Calculated properties

Q: What does r²SCAN with spin–orbit coupling give for Co4AsP3 (Pm)?
A: The anisotropy constant K is 0.022 MJ/m³ and the magnetocrystalline energy is 0.0032 meV per magnetic atom.

Task: estimate the r²SCAN with spin–orbit coupling result for Fe6IrSi (P4/mmm).
Answer: anisotropy constant K 0.50 MJ/m³, magnetocrystalline energy 0.050 meV per magnetic atom, anisotropy field 0.62 T, dimensionless magnetic hardness (κ) 0.39 and theoretical limit of the magnetic energy product (BH)_max 683 kJ/m³

Task: estimate the r²SCAN with spin–orbit coupling result for monoclinic Na3CrH7 (Cm).
Answer: anisotropy constant K 0.0065 MJ/m³ and magnetocrystalline energy 0.0045 meV per magnetic atom

Task: estimate the r²SCAN with spin–orbit coupling result for CoPt4Cu5 (P-1).
Answer: anisotropy constant K 0.37 MJ/m³, magnetocrystalline energy 0.30 meV per magnetic atom, anisotropy field 3.8 T, dimensionless magnetic hardness (κ) 2.78 and theoretical limit of the magnetic energy product (BH)_max 12 kJ/m³

Q: What does r²SCAN with spin–orbit coupling give for monoclinic C14H8Mn2N2O10 (P21/c)?
A: The anisotropy constant K is 0.020 MJ/m³ and the magnetocrystalline energy is 0.023 meV per magnetic atom.

Q: What does r²SCAN with spin–orbit coupling give for CaPa2MoO8 (Cmmm)?
A: The anisotropy constant K is 1.04 MJ/m³ and the magnetocrystalline energy is 1.1 meV per magnetic atom.

Q: What does r²SCAN with spin–orbit coupling give for tetragonal Ti2FeCoIr2In2 (P-4m2)?
A: The anisotropy constant K is 0.12 MJ/m³ and the magnetocrystalline energy is 0.045 meV per magnetic atom.

Task: estimate the r²SCAN with spin–orbit coupling result for orthorhombic Sc4MnAl3 (Pmmm).
Answer: anisotropy constant K 0.056 MJ/m³ and magnetocrystalline energy 0.054 meV per magnetic atom